Compound & System & Theory & Remark & Height above the topmost non-hydrogen atom of the adsorbate-free surface [Å] \\
\hline
clean MgO(100) surface & C atom (bonded to 3 F and C; C-F 1.32 to 1.37 Å, C-C 1.54 Å) of intact adsorbed hexafluoroacetylacetone (enol), coverage 0.71 per nm² & r2SCAN+rVV10 & at best metastable, as a reacted form is lower; a bond of the surface opens & 2.7 \\
bare (0001) surface of α-Al$_{2}$O$_{3}$ & I atom (bonded to Ti, and to Al of the surface; I-Ti 3.14 Å, I-surface Al 2.61 Å; one of 2 alike) of intact adsorbed TiI4, coverage 0.73 per nm² & r2SCAN+rVV10 & partly dissociated, with a bond stretched by over 18%; at best metastable, as a reacted form is lower & 2.8 \\
clean a-HfO$_{2}$ slab & Cl atom (in Cl3Hf; bonded to Hf; Cl-Hf 2.35 Å) of reacted HfCl4 (split into Cl3Hf (on Hf and O) and Cl (on Hf)), coverage 0.84 per nm² & r2SCAN+rVV10 & one small patch, and a learned potential made the glass; other products may be lower & 2.7 \\
(0001) surface of β-Si$_{3}$N$_{4}$ with NH$_{2}$ and NH coverages of 6.0 and 6.0 nm⁻² & C atom (in a molecule with no bond to the surface; bonded to N and 2 C; C-N 1.37 Å, C-C 1.40 to 1.41 Å) of intact adsorbed benzotriazole, coverage 0.67 per nm² & r2SCAN+rVV10 & - & 3.3 \\
(2×1)-reconstructed Si(100) surface with one Si–OH and one Si–H per dimer, all Si–OH on the same side of the row & Cl atom (bonded to Nb; Cl-Nb 2.27 Å) of intact adsorbed NbCl5, coverage 0.85 per nm² & r2SCAN+rVV10 & the surface is metastable, as it has a lower form & 3.8 \\